Calculated properties

Crystal; Case; Theory; Remark; Result
clean Cu(110); ordered monolayer of the phosphonic acid C10H6F17O3P (R-PO(OH)2 → RPO3H* + ½ H2, R = 1H,1H,2H,2H-perfluorodecyl), surface density 3.72 molecules per nm², 2 in each cell; rev-vdW-DF2; "this kind of calculation missed its lab check; such changes were mostly too negative; a thicker slab binds a little more weakly"; work function shift ΔΦ on coating 0.95 eV
B1 MgO; Pt_Mg, total magnetization (μB): 2 for q = 0, 1 for q = -1; HSE06; -; "mass-weighted structural difference ΔQ = (Σ m_i ΔR_i²)^½ between charge states 0 and -1 1.95 amu^½ Å; maximum atomic displacement between charge states 0 and -1 0.23 angstrom"